{"formula": "niobium disilicide", "sg": "P6222", "case": "random distribution of silicon vacancies, 5.8 per 100 lattice sites, or 9% of the Si sites", "xc": "DFT-PBEsol", "typical dNN(Nb–Nb) [angstrom]": 3.20, "typical nearest-neighbor distance from Nb to Si [angstrom]": 2.59, "typical dNN(Si–Si) [angstrom]": 2.55}